When AlGa2In3P6 (P-4m2) is calculated with r2SCAN, the mass per unit volume is 4.206 g/cm^3, the average nearest-neighbor distance ⟨d_NN⟩ is 2.426 Å, the unit-cell parameter a is 4.009 Å, the c is 17.12 Å and the ⟨d⟩ from the P site to its 4 NNs is 2.462 Å.
We ran SCAN+rVV10 on AgZnZr (P4/nmm) and found that its DOS within ~0.2 eV of E_F is 0.599 states/eV per atom.
When AlGa2AgLa (Imm2) is calculated with HSE06, the DOS within ~0.2 eV of E_F is 0.222 states/eV per atom.
When NbNiTe (P3m1) (in the NiSbTe lattice) is calculated with r2SCAN+rVV10, the lowest ω_opt(Γ) (< 0 if imaginary) is 126.0 cm^-1.
We ran r2SCAN on Ga3Rh2IrSc3 (P-62m) and found that its ΔE_f is -0.91 eV atom⁻¹.
We ran WC on MgCN2 (R-3m) (+2% biaxial strain in the (0001) plane) and found that its mean atomic volume is 11.2 A^3/atom.
We ran HSE06 on GaCu2BS4 (I-4) (+4.5% [100] uniaxial strain) and found that its lowest ω_opt(Γ) (< 0 if imaginary) is 75.61 cm^-1.
We ran PBEsol+DMFT on CrBa2SbO6 (Fm-3m) and found that its maximum long-time d-shell magnetic moment in the paramagnetic phase is 2.935 μ_B and its max. d-shell μ_inst is 3.069 μ_B.
We ran MVS on MgHg2PbS4 (I-4) and found that its orientationally averaged effective hole mass (harmonic average) is 1.292 mₑ.
When RhPTe (P2_13) is calculated with r2SCAN (remark: without LO-TO splitting), the ω_max(Γ) is 368 cm^-1.
When Hf2ZrSSe5 (P3m1) is calculated with rVV10, the lowest ω_opt(Γ) (< 0 if imaginary) is 18.38 cm^-1.
When PdRaBr6 (R-3m) is calculated with PET-MAD-S 1.6 (machine-learned potential), the bulk modulus is 20 GPa.